DFT results

| formula | space group | system | method | remark | result |
|---|---|---|---|---|---|
| Bi4Sb2S2Te7 | P1 | sheet, 1 layer | DFT-LDA | doubtful | E_vac − E_VBM 5.64 eV |
| CoSrGe₂(11-20) surface | R-3m | 4.0 Å slab | vdW-DF-cx | doubtful: it includes the strain energy of another functional's geometry | surface energy σ 1.22 J m⁻² |
| GeSiCSn(100) surface | Pmm2 | 16.2 Å slab | r2SCAN meta-GGA | - | surface energy σ 0.62 J m⁻² |
| V₉Te₂Se₆ | P1 | - | MACE-MPA-0 (machine-learned potential) | - | transverse elastic wave velocity in the polycrystal 2.273 km s⁻¹; θD from the mean sound velocity 285.2 K |
| Mg3La3AuIn2 | P-62m | (10-10) surface, 13.3 Å film | HSE03 | - | calculated band gap 0.00 eV |
| BiSF | Pnma | Sb substituting for Bi, 1 in 8 | rVV10 | - | calculated largest energy gap near the Fermi level 1.687 eV; calculated energy gap between occupied and unoccupied states 1.687 eV |
| In₇Pd₃ | Im-3m | bismuth-for-palladium substitution (Bi(Pd)), 1 out of 12 | DFT (PBEsol) | doubtful | substitutional energy 2.69 eV |
| Ni₃Pt₃Ge₄ | Amm2 | neutral germanium monovacancy (V(Ge)) (next to 4 Ni and 4 Pt), 30-atom supercell, referenced to the pure elements | DFT (PBEsol) | - | defect formation enthalpy ΔHf 2.01 eV |
| Rh₂W₃MoTi₆ | I4mm | - | MS2 | - | near-Fermi-level density of states (DOS, window half-width ≈ 0.4 eV) 0.983 states/eV per atom |
| Pt₅Zn₃V | Imm2 | - | MS-B86bl | doubtful: it includes the strain energy of another functional's geometry | ΔHf -0.42 eV per atom |
| Pb₁₂Mg₃Te₂S₁₀Se₃ | P1 | two solute atoms far from each other | HSE06 hybrid DFT | - | calculated largest energy gap near the Fermi level 0.993 eV; calculated energy gap between occupied and unoccupied states 0.993 eV; energy of the pair relative to the two isolated defects 0.009 eV |
| AlInS₂ | C2/m | nitrogen-for-sulfur substitution (N(S)) (2-fold site), 1 out of 16 | r2SCAN+SOC | doubtful: it includes the strain energy of another functional's geometry | substitutional energy 1.76 eV |
| CsAsH₂ | Cm | - | HSE06 hybrid DFT | - | length of lattice vector a 8.442 Å; b-axis length 5.931 Å; lattice parameter c 4.504 Å; crystallographic density Dx 3.091 g/cm^3; average nearest-neighbor distance 1.955 Å; angle β between the conventional lattice vectors a and c 89.56 deg |
| Cd₃Mg₂S₅ | Imm2 | neutral sulfur monovacancy (V(S)) (next to 3 Cd and 1 Mg), 30-atom supercell, referenced to the pure elements | MACE-MPA-0 (machine-learned potential) | - | defect formation enthalpy ΔHf 2.89 eV |
| Hf3ZrTi2Ge3 | Amm2 | - | MACE-MPA-0 (machine-learned potential) | - | ΔHf -0.66 eV per atom |
| Sn₂AsTe(11-20) surface | R-3m | 4.2 Å slab | v2-sregTM | - | near-Fermi-level density of states (DOS, window half-width ≈ 0.2 eV) 0.301 states/eV per atom |